F-covered Si(111) at 11.7 F atoms/nm², starting from the clean (2×2) reconstruction with adatoms and rest atoms, removal of one surface atom as SiF3(g), surface area of 1.53 nm² per cell | rev-vdW-DF2//r²SCAN+rVV10 (remark: not checked against measurements; a rebuilt layer, which a real surface needn't reach; an upper bound) | ΔE<sub>removal</sub> at the most favorable site found, with any ligands drawn from the surface: 3.07 eV
Ta(110) slab, initially bare, with Cl surface coverage of 9.8 atoms per square nanometre, removal of one surface atom as TaCl5(g), surface area of 0.92 nm² per cell | rev-vdW-DF2//r²SCAN+rVV10 (remark: not checked against measurements; an upper bound) | ΔE<sub>removal</sub> at the most favorable site found, with any ligands drawn from the surface: 7.60 eV
4H polytype SiC(11-20), adsorbed O coverage 29.8 nm⁻² on the initially clean surface, removal of one surface atom as CO2(g), surface area of 1.07 nm² per cell | rev-vdW-DF2//r²SCAN+rVV10 (remark: not checked against measurements; a rebuilt layer, which a real surface needn't reach; an upper bound) | ΔE<sub>removal</sub> at the most favorable site found, with any ligands drawn from the surface: -0.16 eV
initially bare Au(100), after adsorbing 8.9 Cl per nm², removal of one surface atom as AuCl(g), 1.34 nm² cell | rev-vdW-DF2//r²SCAN+rVV10 (remark: not checked against measurements; a rebuilt layer, which a real surface needn't reach; an upper bound) | ΔE<sub>removal</sub> at the most favorable site found, with any ligands drawn from the surface: 2.27 eV
Ge(100)-(2×1):H,OH (one OH and one H per dimer, every OH on the same side of the row) after substituting F for 0.8 OH per nm², removal of one surface atom as GeF(g), surface area of 1.28 nm² per cell | RPBE//r²SCAN+rVV10 (remark: not checked against measurements; an upper bound) | ΔE<sub>removal</sub> at the most favorable site found, with any ligands drawn from the surface: 3.66 eV
hydroxylated (001)-oriented monoclinic ZrO<sub>2</sub> with 7.5 bridging OH nm⁻², plus 7.5 adsorbed HCl nm⁻², removal of one surface atom as H2O(g), surface area of 1.07 nm² per cell | HSE06//r²SCAN+rVV10 (remark: not checked against measurements; a rebuilt layer, which a real surface needn't reach; an upper bound) | ΔE<sub>removal</sub> at the most favorable site found, with any ligands drawn from the surface: 1.13 eV
In<sub>0.5</sub>Ga<sub>0.5</sub>As(110) slab, initially bare, with Cl surface coverage of 2.7 atoms per square nanometre, removal of one surface atom as InCl(g), surface area of 1.46 nm² per cell | HSE06//r²SCAN+rVV10 (remark: not checked against measurements; a rebuilt layer, which a real surface needn't reach; an upper bound; the alloy is an ordered stand-in) | ΔE<sub>removal</sub> at the most favorable site found, with any ligands drawn from the surface: 2.23 eV
GaN(10-10), with one F on each top Ga and one H on each top N, after adsorbing 2.0 HF per nm², removal of one surface atom as GaF3(g), 0.99 nm² cell | HSE06//r²SCAN+rVV10 (remark: not checked against measurements; an upper bound) | ΔE<sub>removal</sub> at the most favorable site found, with any ligands drawn from the surface: 2.95 eV
reconstructed clean β-Si<sub>3</sub>N<sub>4</sub>(0001) surface after adsorption of 12.0 Cl/nm², removal of one surface atom as SiCl4(g), surface area of 1.50 nm² per cell | rev-vdW-DF2//r²SCAN+rVV10 (remark: not checked against measurements; a rebuilt layer, which a real surface needn't reach; an upper bound) | ΔE<sub>removal</sub> at the most favorable site found, with any ligands drawn from the surface: 3.32 eV
Ag(111) slab, initially bare, with H surface coverage of 1.2 atoms per square nanometre, removal of one surface atom as AgH(g), surface area of 0.86 nm² per cell | RPBE//r²SCAN+rVV10 (remark: not checked against measurements; an upper bound) | ΔE<sub>removal</sub> at the most favorable site found, with any ligands drawn from the surface: 2.09 eV
HBr-covered MgO(100) (11.4 HBr/nm², initially bare), removal of one surface atom as MgBr2(g), surface area of 1.41 nm² per cell | HSE06//r²SCAN+rVV10 (remark: not checked against measurements; a rebuilt layer, which a real surface needn't reach; an upper bound) | ΔE<sub>removal</sub> at the most favorable site found, with any ligands drawn from the surface: 1.63 eV
initially bare tetragonal SrTiO3(001), SrO-ended, after adsorbing 7.4 HF per nm², removal of one surface atom as TiF4(g), 1.21 nm² cell | rev-vdW-DF2//r²SCAN+rVV10 (remark: not checked against measurements; a rebuilt layer, which a real surface needn't reach; an upper bound) | ΔE<sub>removal</sub> at the most favorable site found, with any ligands drawn from the surface: 5.22 eV
initially bare Al(100), after adsorbing 6.3 S per nm², removal of one surface atom as Al(g), 1.27 nm² cell | rev-vdW-DF2//r²SCAN+rVV10 (remark: not checked against measurements; a rebuilt layer, which a real surface needn't reach; an upper bound) | ΔE<sub>removal</sub> at the most favorable site found, with any ligands drawn from the surface: 3.88 eV
originally adsorbate-free amorphous HfO<sub>2</sub> following an uptake of 5.0 HBr per nm², removal of one surface atom as HfBr4(g), surface area of 1.20 nm² per cell | HSE06//r²SCAN+rVV10 (remark: not checked against measurements; a rebuilt layer, which a real surface needn't reach; an upper bound; one patch of a glass that a learned potential made) | ΔE<sub>removal</sub> at the most favorable site found, with any ligands drawn from the surface: 3.05 eV
amorphous Si2N2O with 1.7 NH2, 3.4 OH and 3.4 NH per nm², after adsorbing 6.8 HF per nm², removal of one surface atom as NH3(g), 1.18 nm² cell | r²SCAN+rVV10 (remark: not checked against measurements; a rebuilt layer, which a real surface needn't reach; an upper bound; one patch of a glass that a learned potential made; the starting surface has a lower form) | ΔE<sub>removal</sub> at the most favorable site found, with any ligands drawn from the surface: 0.60 eV
Co(0001) slab, initially bare, with Cl surface coverage of 4.8 atoms per square nanometre, removal of one surface atom as Co(g), surface area of 0.63 nm² per cell | rev-vdW-DF2//r²SCAN+rVV10 (remark: not checked against measurements; an upper bound) | ΔE<sub>removal</sub> at the most favorable site found, with any ligands drawn from the surface: 6.18 eV
Mo(100) slab, initially bare, with Br surface coverage of 2.5 atoms per square nanometre, removal of one surface atom as Mo(g), surface area of 0.79 nm² per cell | RPBE//r²SCAN+rVV10 (remark: not checked against measurements; an upper bound; r2SCAN+rVV10's magnetism here may be an artefact) | ΔE<sub>removal</sub> at the most favorable site found, with any ligands drawn from the surface: 6.01 eV
N-adsorbed NiSi(010) (0.9 atoms/nm² on the bare surface, Pnma setting with b shortest), removal of one surface atom as Ni(g), surface area of 1.13 nm² per cell | rev-vdW-DF2//r²SCAN+rVV10 (remark: not checked against measurements; a rebuilt layer, which a real surface needn't reach; an upper bound; the starting surface has a lower form) | ΔE<sub>removal</sub> at the most favorable site found, with any ligands drawn from the surface: 6.16 eV
O-modified H:Si<sub>0.5</sub>Ge<sub>0.5</sub>(100)-(2×1) (6.5 O adsorbed per nm², initially one H per dimer atom), removal of one surface atom as Ge(g), surface area of 1.23 nm² per cell | r²SCAN+rVV10 (remark: not checked against measurements; a rebuilt layer, which a real surface needn't reach; an upper bound; one random arrangement of the alloy) | ΔE<sub>removal</sub> at the most favorable site found, with any ligands drawn from the surface: 5.88 eV
(001) face of fluorinated anatase TiO<sub>2</sub> with terminal F at 4.7 nm⁻² and a HF coverage of 4.7 nm⁻², removal of one surface atom as TiF4(g), surface area of 1.28 nm² per cell | rev-vdW-DF2//r²SCAN+rVV10 (remark: not checked against measurements; a rebuilt layer, which a real surface needn't reach; an upper bound) | ΔE<sub>removal</sub> at the most favorable site found, with any ligands drawn from the surface: 1.97 eV
ZrN(100) slab, initially bare, with S surface coverage of 19.1 atoms per square nanometre, removal of one surface atom as Zr(g), surface area of 0.84 nm² per cell | RPBE//r²SCAN+rVV10 (remark: not checked against measurements; a rebuilt layer, which a real surface needn't reach; an upper bound; the slab may be too thin) | ΔE<sub>removal</sub> at the most favorable site found, with any ligands drawn from the surface: 10.33 eV
hydroxylated α-Al2O3(1-102), with 4.1 terminal OH and 4.1 bridging OH per nm², after adsorbing 4.9 HCl per nm², removal of one surface atom as AlCl3(g), 1.22 nm² cell | HSE06//r²SCAN+rVV10 (remark: not checked against measurements; an upper bound; the starting surface has a lower form) | ΔE<sub>removal</sub> at the most favorable site found, with any ligands drawn from the surface: 3.26 eV
Cu(100) slab, initially bare, with S surface coverage of 1.0 atoms per square nanometre, removal of one surface atom as Cu(g), surface area of 1.01 nm² per cell | rev-vdW-DF2//r²SCAN+rVV10 (remark: not checked against measurements; an upper bound) | ΔE<sub>removal</sub> at the most favorable site found, with any ligands drawn from the surface: 4.31 eV
fluorinated rutile GeO<sub>2</sub> (110) facet (initially 5.6 bridging and 5.6 terminal F/nm²) at a surface uptake of 7.5 HF/nm², removal of one surface atom as GeF4(g), surface area of 1.07 nm² per cell | rev-vdW-DF2//r²SCAN+rVV10 (remark: not checked against measurements; a rebuilt layer, which a real surface needn't reach; an upper bound; sensitive to the slab's thickness) | ΔE<sub>removal</sub> at the most favorable site found, with any ligands drawn from the surface: 0.46 eV
HCl-covered Cu<sub>2</sub>O(111) (14.5 HCl/nm², initially bare), removal of one surface atom as CuCl(g), surface area of 1.24 nm² per cell | RPBE//r²SCAN+rVV10 (remark: not checked against measurements; a rebuilt layer, which a real surface needn't reach; an upper bound) | ΔE<sub>removal</sub> at the most favorable site found, with any ligands drawn from the surface: 0.77 eV
initially bare GaAs(110), after adsorbing 2.2 O per nm², removal of one surface atom as AsO(g), 1.35 nm² cell | r²SCAN+rVV10 (remark: not checked against measurements; a rebuilt layer, which a real surface needn't reach; an upper bound) | ΔE<sub>removal</sub> at the most favorable site found, with any ligands drawn from the surface: 4.64 eV
reconstructed C54 TiSi<sub>2</sub>(001) slab with 7.7 Br per nm² adsorbed, removal of one surface atom as SiBr4(g), surface area of 1.57 nm² per cell | RPBE//r²SCAN+rVV10 (remark: not checked against measurements; a rebuilt layer, which a real surface needn't reach; an upper bound; r2SCAN+rVV10's magnetism here may be an artefact) | ΔE<sub>removal</sub> at the most favorable site found, with any ligands drawn from the surface: -0.05 eV
Si–Co–Si-terminated CoSi<sub>2</sub>(111) dosed from the pristine state to 12.8 adsorbed S per nm², removal of one surface atom as SiS(g), surface area of 1.10 nm² per cell | r²SCAN+rVV10 (remark: not checked against measurements; a rebuilt layer, which a real surface needn't reach; an upper bound) | ΔE<sub>removal</sub> at the most favorable site found, with any ligands drawn from the surface: 3.08 eV
initially clean α-MoO<sub>3</sub>(010) surface after adsorption of 3.1 HBr molecules per nm², removal of one surface atom as H2O(g), surface area of 1.29 nm² per cell | HSE06//r²SCAN+rVV10 (remark: not checked against measurements; a rebuilt layer, which a real surface needn't reach; an upper bound; the slab may be too thin) | ΔE<sub>removal</sub> at the most favorable site found, with any ligands drawn from the surface: 0.99 eV
mono-H-terminated diamond(111) (one H per top C), removal of one surface atom as CH(g), surface area of 0.88 nm² per cell | rev-vdW-DF2//r²SCAN+rVV10 (remark: not checked against measurements; an upper bound) | ΔE<sub>removal</sub> at the most favorable site found, with any ligands drawn from the surface: 11.51 eV
InP(110) slab, initially bare, with Br surface coverage of 10.9 atoms per square nanometre, removal of one surface atom as InBr2(g), surface area of 1.47 nm² per cell | RPBE//r²SCAN+rVV10 (remark: not checked against measurements; a rebuilt layer, which a real surface needn't reach; an upper bound) | ΔE<sub>removal</sub> at the most favorable site found, with any ligands drawn from the surface: 1.44 eV